1. Bi2Sb4SeTe8 (space group C2/m): r2SCAN+D3(BJ) mean spacing of the layers 10.34 Å
2. Y2Ir3GaSi4 (space group C222, orthorhombic), Sn substituting for Si (site 3 of 3), sublattice concentration 1/12: r2SCAN+rVV10 density of states within about 0.4 eV of the Fermi level 0.426 states/eV per atom
3. La2Rh4InSn3 (space group P-4m2, tetragonal), neutral Rh vacancy defect (site 3 of 3), calculated in a cell of 30 atoms: hybrid DFT (HSE06) density of states within about 0.4 eV of the Fermi level 0.530 states/eV per atom
4. Rb2KOCl (space group Cmcm, orthorhombic), neutral Rb vacancy defect, calculated in a cell of 30 atoms: DFT (r2SCAN) theoretical widest gap near the Fermi level 1.693 eV, theoretical gap between filled and empty levels 0.000 eV
5. Ba5Al6 (space group P-6m2, hexagonal), Ca substituting for Ba (16-fold site), sublattice concentration 1/15: DFT (r2SCAN) lattice constant a 6.069 Å, lattice constant c 11.17 Å, mean distance from the doped site to its 16 nearest neighbours 3.929 Å, change in volume per atom -1.055 %
6. (110) rock-salt ZnO surface (space group Fm-3m, cubic), 6.0 Å thick film: DFT (r2SCAN) mean distance to the nearest neighbour 2.007 Å, distance between the film's outermost nuclei 4.438 Å, shortest distance between two atoms 2.003 Å
7. PdNiGe (space group P4/nmm, tetragonal): SCAN density of states within about 0.4 eV of the Fermi level 0.210 states/eV per atom
8. TlTaF6 (space group R-3m, rhombohedral), neutral F vacancy defect, calculated in a cell of 24 atoms: GW (G0W0 from r2SCAN) theoretical widest gap near the Fermi level 3.998 eV, theoretical gap between filled and empty levels 3.411 eV
9. Ga4AsBi3 (space group P-43m, cubic): DFT (PBEsol) density of states within about 0.4 eV of the Fermi level 0.102 states/eV per atom
10. Ag4BiSb (space group F-43m), neutral N interstitial, 24-atom cell, from the pure elements: TM (remark: doubtful: it includes the strain energy of another functional's geometry) formation energy 2.22 eV
11. Li2CaI4 (space group C2/m), (110) surface, 17.3 Å film: DFT (r2SCAN) ionization potential 6.75 eV
12. (10-10) Co3Ni3Cu surface (space group P6_3/m, hexagonal), 11.3 Å thick film: r2SCAN+rVV10 work function 4.59 eV
13. (100) ZrAu2Al2 surface (space group P4/nmm, tetragonal), 4.1 Å thick film: DFT (PBEsol) density of states within about 0.2 eV of the Fermi level 0.807 states/eV per atom
14. MgHf12Al3 (space group P4/mmm, tetragonal), neutral antisite Al on the Hf sublattice (site 2 of 5), 32-atom supercell, elemental reference states: r2SCAN+D3(BJ) formation energy -0.40 eV
15. Ra2CuPoO6 (space group Fm-3m), neutral Po-on-Cu antisite, 40-atom cell: DFT (r2SCAN) density of states within about 0.4 eV of the Fermi level 0.157 states/eV per atom
16. SnAt2 (space group C2/m, monoclinic): r2SCAN+rVV10 lattice constant a 7.850 Å, lattice constant b 4.536 Å, lattice constant c 14.71 Å, density 6.942 g/cm³, mean distance to the nearest neighbour 3.262 Å, mean distance from Sn to its 6 nearest neighbours 3.263 Å